Q: What does PBEsol + spin-orbit coupling + Landauer transport give for hydrogen at a Σ13 (510)[001] symmetrical tilt grain boundary in body-centered cubic tungsten (interstitial, 3.91 solute atoms per nm²) (remark: the same calculation in r2SCAN missed its lab check on pure metals' clean boundaries; may not be converged)?
A: The increase in resistance-area product over the clean boundary is -0.073 fΩ m², the resistance-area product is 0.870 fΩ m², the 1 − T̄ (T̄ = mean electron transmission probability) is 41.4 % and the specific Landauer conductance (per unit area) is 0.4760 ×10¹⁵ S/m².

Task: estimate the LAK + Landauer transport result for Ni at the Σ19 (331) symmetric tilt grain boundary about [1-10] in fcc Cu (substituting for Cu, 0.9 solute atoms per nm²) (remark: the same calculation in r2SCAN missed its lab check on pure metals' clean boundaries; the solute hardly binds there; the solute's site lies off the boundary plane; may not be converged).
Answer: increase in resistance-area product over the clean boundary 0.008 fΩ m², resistance-area product 0.272 fΩ m², 1 − T̄ (T̄ = mean electron transmission probability) 23.9 % and specific Landauer conductance (per unit area) 0.8784 ×10¹⁵ S/m²

Q: What does r2SCAN + Landauer transport give for the Ag-decorated Σ7(321)/[-111] STGB in fcc-Rh (substituting for Rh, 3.7 solute atoms per nm²) (remark: this method missed its lab check on pure metals' clean boundaries; the solute changed the boundary's structure; may not be converged)?
A: The increase in resistance-area product over the clean boundary is -0.010 fΩ m², the resistance-area product is 0.493 fΩ m², the 1 − T̄ (T̄ = mean electron transmission probability) is 53.2 % and the specific Landauer conductance (per unit area) is 1.080 ×10¹⁵ S/m².

Q: What does r2SCAN + Landauer transport give for the C54 TiSi2 (113) twin boundary with Ta substituting for Si (1.4 solute atoms per nm², with a the shortest axis and c the longest) (remark: this method missed its lab check on pure metals' clean boundaries; may not be converged)?
A: The increase in resistance-area product over the clean boundary is 0.060 fΩ m², the resistance-area product is 1.73 fΩ m², the 1 − T̄ (T̄ = mean electron transmission probability) is 51.0 % and the specific Landauer conductance (per unit area) is 0.2944 ×10¹⁵ S/m².